Simulation summary

F6K4Zn (space group R-3c) was studied in AMSET without the carriers' screening of phonons (r2SCAN's bands fitted to HSE06's, with spin-orbit coupling), where its relative contribution of polar optical phonons to electron scattering in the pure crystal at 600 K equals 99 %, its AMSET n-type PF_best/PF_worst at 600 K and the optimal doping for the best axis equals 1.0, its maximum n-type power factor along the best axis at 600 K (AMSET) equals 0.9 μW/(cm K²), its electron conductivity σ_n at 600 K (10¹⁹ electrons/cm³, AMSET) equals 6 S/cm and its AMSET-calculated mobility at 600 K for an electron concentration of 10¹⁹ cm⁻³ equals 3 cm²/Vs.

Bi2SeTe2 (space group R-3m) (temperature: 600, bands: hse06, carriers: electrons, doping: 19) was studied in AMSET without the carriers' screening of phonons (r2SCAN's bands fitted to HSE06's, without spin-orbit coupling), where its relative contribution of polar optical phonons to electron scattering in the pure crystal at 600 K equals 94 %, its inverse electron lifetime due to polar phonons in the impurity-free crystal at 600 K equals 59.9 per ps, its electron conductivity σ_n at 600 K (10¹⁹ electrons/cm³, AMSET) equals 228 S/cm and its Seebeck coefficient calculated with AMSET at 600 K and an electron concentration of 10¹⁹ cm⁻³ equals -155 μV/K.

Al2CaP2 (space group P6_3/mmc) was studied in AMSET without the carriers' screening of phonons (r2SCAN's bands fitted to HSE06's, with spin-orbit coupling), where its relative contribution of polar optical phonons to electron scattering in the pure crystal at 600 K equals 90 %, its AMSET n-type PF_best/PF_worst at 600 K and the optimal doping for the best axis equals 18.8, its maximum n-type power factor along the best axis at 600 K (AMSET) equals 55.9 μW/(cm K²), its electron conductivity σ_n at 600 K (10¹⁹ electrons/cm³, AMSET) equals 69 S/cm and its AMSET-calculated mobility at 600 K for an electron concentration of 10¹⁹ cm⁻³ equals 43 cm²/Vs.

MgP2 (space group I4_122) was studied in AMSET without the carriers' screening of phonons (r2SCAN's bands fitted to HSE06's, with spin-orbit coupling), where its relative contribution of polar optical phonons to electron scattering in the pure crystal at 600 K equals 98 %, its AMSET n-type PF_best/PF_worst at 600 K and the optimal doping for the best axis equals 2.6, its maximum n-type power factor along the best axis at 600 K (AMSET) equals 24.8 μW/(cm K²), its electron conductivity σ_n at 600 K (10¹⁹ electrons/cm³, AMSET) equals 114 S/cm and its AMSET-calculated mobility at 600 K for an electron concentration of 10¹⁹ cm⁻³ equals 71 cm²/Vs.

Cd2SSe2Zn (space group Cmc2_1) was studied in AMSET without the carriers' screening of phonons (r2SCAN's bands fitted to HSE06's, with spin-orbit coupling), where its relative contribution of polar optical phonons to electron scattering in the pure crystal at 600 K equals 96 %, its AMSET n-type PF_best/PF_worst at 600 K and the optimal doping for the best axis equals 1.1, its maximum n-type power factor along the best axis at 600 K (AMSET) equals 3.9 μW/(cm K²), its electron conductivity σ_n at 600 K (10¹⁹ electrons/cm³, AMSET) equals 145 S/cm and its AMSET-calculated mobility at 600 K for an electron concentration of 10¹⁹ cm⁻³ equals 90 cm²/Vs.

Within AMSET without the carriers' screening of phonons (r2SCAN's bands fitted to HSE06's, with spin-orbit coupling), CuZn2GaS4 (space group I-42m) is found to have a relative contribution of polar optical phonons to electron scattering in the pure crystal at 600 K of 94 %, an AMSET n-type PF_best/PF_worst at 600 K and the optimal doping for the best axis of 1.0, a maximum n-type power factor along the best axis at 600 K (AMSET) of 4.7 μW/(cm K²), an electron conductivity σ_n at 600 K (10¹⁹ electrons/cm³, AMSET) of 119 S/cm and an AMSET-calculated mobility at 600 K for an electron concentration of 10¹⁹ cm⁻³ of 74 cm²/Vs.

Ag2GeS3 (space group Cmc2_1) was studied in AMSET without the carriers' screening of phonons (r2SCAN's bands fitted to HSE06's, with spin-orbit coupling), where its relative contribution of polar optical phonons to electron scattering in the pure crystal at 600 K equals 92 %, its AMSET n-type PF_best/PF_worst at 600 K and the optimal doping for the best axis equals 1.7, its maximum n-type power factor along the best axis at 600 K (AMSET) equals 5.6 μW/(cm K²), its electron conductivity σ_n at 600 K (10¹⁹ electrons/cm³, AMSET) equals 100 S/cm and its AMSET-calculated mobility at 600 K for an electron concentration of 10¹⁹ cm⁻³ equals 63 cm²/Vs.

AgGa5Te8 (space group P-42m) (temperature: 600, bands: hse06, carriers: electrons, doping: 19) was studied in AMSET without the carriers' screening of phonons (r2SCAN's bands fitted to HSE06's, with spin-orbit coupling), where its relative contribution of polar optical phonons to electron scattering in the pure crystal at 600 K equals 92 %, its inverse electron lifetime due to polar phonons in the impurity-free crystal at 600 K equals 39.9 per ps, its electron conductivity σ_n at 600 K (10¹⁹ electrons/cm³, AMSET) equals 160 S/cm and its Seebeck coefficient calculated with AMSET at 600 K and an electron concentration of 10¹⁹ cm⁻³ equals -284 μV/K.